monoclinic Ba₄Ge₂Se₄TeS₃ (Pm)
functional: RPBE
remark: doubtful: it includes the strain energy of another functional's geometry
mixing energy relative to Ba₂GeSe₂Te₂ and Ba₂GeSe₂S₂ in the P21/m structure: 3.256 meV atom⁻¹

ScAlN2 (P4/mmm), (110) surface, 6.5 Å film
functional: DFT (PBE)
average nearest-neighbor distance: 2.078 Å
film thickness (nucleus to nucleus): 4.409 Å
shortest nearest-neighbor distance: 1.965 Å

rhombohedral SnSb₂S₂Te₂ (R3m), As on the Te site (As_Te) (3-fold site), 1 out of 8
functional: rev-vdW-DF2
a-axis lattice constant: 4.122 Å
lattice parameter c: 39.15 Å
mean dopant–neighbour distance over the 3 closest atoms: 2.760 Å
volume change per atom: -2.128 %

rhombohedral CdSnF₆ (R3̄), neutral Sn antisite on the Cd site (Sn_Cd), 32 atoms per supercell
functional: DFT (PBEsol)
computed maximum bandgap in the neighbourhood of the Fermi energy: 2.311 eV
computed occupied-unoccupied gap: 2.311 eV

tetragonal SrAuSi₃ (I4mm), neutral N at an interstitial site (Nᵢ), biaxially strained by +0.75% in the (001) plane (ordered-cell indices), supercell of 25 atoms
functional: DFT (PBEsol)
max. displacement of host atoms: 0.413 Å

rhombohedral CoNiSi₂As₂ (R3m), neutral missing As atom (v_As) (next to 3 Co, 1 Ni and 6 Si), 24-atom supercell, referenced to the pure elements
functional: DFT (PBE)
E_f: 1.11 eV

trigonal VMoS₂Se₂ (P3m1), As on the S site (As_S) (next to 3 Mo), 1 out of 8
functional: PBE+D3(BJ)
average DOS within approximately ±0.4 eV of the Fermi level: 0.420 states/eV per atom
spin polarization near the Fermi level: -20.61 %
net spin magnetic moment per cell: 3.124 μB
largest single-site spin moment (m_max): 0.730 μB

trigonal HfSeTe (P3m1), 2D slab, N = 3 layers
functional: DFT-LDA
average DOS within approximately ±0.2 eV of the Fermi level: 0.229 states/eV per atom

monoclinic PtNiGeSi (P2₁/m)
functional: PW91
remark: doubtful: it includes the strain energy of another functional's geometry
formation energy from the elements: -0.50 eV/atom

monoclinic HfSnO₄(001) surface (P2/c), d_slab = 10.6 Å
functional: PBE+rVV10L
E_vac − E_CBM: 3.84 eV

fluorite-type cobalt disilicide(111) surface (Fm3̄m), d_slab = 9.2 Å
functional: DFT (PBE)
remark: doubtful: it includes the strain energy of another functional's geometry
specific surface energy: 1.50 J m⁻²

double perovskite strontium nickel tungstate (I4/m), Nb on the W site (Nb_W), 1 out of 4
functional: DFT (PBEsol)
a-axis lattice constant: 5.511 Å
lattice parameter c: 7.886 Å
mean dopant–neighbour distance over the 6 closest atoms: 1.974 Å
volume change per atom: -0.548 %

α-cristobalite SiO2 (P43212), (001) surface, 7.0 Å film
functional: PBE+rVV10L
valence band maximum below the vacuum level: 8.08 eV
experiment: SiO2 (amorphous): ionisation energy = 9.4 eV

monoclinic Lu₄Ag₂LiCuS₈ (Cm)
functional: RPBE
remark: doubtful
electron band mass: 0.75 m₀

orthorhombic La₂TeSO₂ (Aem2)
functional: DFT (PBE)
mixing energy relative to LaSO and LaTeO in the Cmce structure: -1.606 meV atom⁻¹

hexagonal RhCo(112̄0) surface (P6̄m2), d_slab = 6.5 Å
functional: DFT (PBEsol)
magnetic moment: 1.30 μB per atom